First-principles data

| Compound | Symmetry | System | Method | Calculated band gap [eV] | experimental value |
|---|---|---|---|---|---|
| rhombohedral tin sulfide (SnS₂) | R3̄m | biaxial ε∥ = -0.8%, (0001) plane | N12-SX | 2.34 | unstrained SnS2 (CdI2 type, P-3m1): band gap 2.21 eV (indirect, optical absorption) |
| rhombohedral lutetium aluminum gallium nitride (Lu₂Al₂GaN₅) | R3̄m | -3.6% strain along the [11̄00] axis, no transverse cell relaxation | PBE0 | 2.63 | - |
| tetragonal As₂LuO₈Sc | I4̄m2 | - | HSE06 | 6.02 | - |
| monoclinic aluminum telluride (Al₂Te₃) | Cc | external pressure of 1 GPa | TPSSh | 2.10 | Al2Te3 (phase not stated) at ambient pressure: band gap 2.5 eV |
| hexagonal AlCOSc | P6₃mc | uniaxial strain ε = -0.8% along [11̄00] | HSE06 | 2.11 | - |
| orthorhombic barium lutetium oxide (BaLu₂O₄) | Cmcm | - | HSE06 | 4.42 | - |
| hexagonal strontium iodide (SrI₂) | P6̄2m | - | PBEsol | 2.94 | - |
| Ga5P3Sb2 | Imm2 | - | r²SCAN | 0.57 | - |
| YScC | P2/m | +2.4% uniaxial strain along [010] | HSE06 | 0.00 | - |
| zinc-blende MgSe | F4̄3m | external pressure of 0.5 GPa | r2SCANh | 3.93 | MgSe (zinc blende, F-43m) at ambient pressure: band gap 4.05 eV (300 K) |
| tetragonal beryllium zinc sulfide (BeZnS₂) | P4̄m2 | biaxial ε∥ = +3%, (001) plane | HSE06 | 4.14 | - |
| rhombohedral ordered Cd₀.₂₅Hg₀.₇₅Te | R3m | external pressure of 2 GPa | HISS | 0.67 | - |
| In5PSb4 | R3m | +1.5% biaxial strain in the (0001) plane | HSE06 | 0.00 | - |
| triclinic ordered BaGaTa₀.₅Nb₀.₅O₅ | P1̄ | - | HSE06 | 4.69 | - |
| tetragonal TaNb₂Mo₅ intermetallic | I4/mmm | - | rMS-RPBEl | 0.00 | - |
| Rh3NiAl4 | P4/mmm | - | PBEsol+DMFT | 0.00 | - |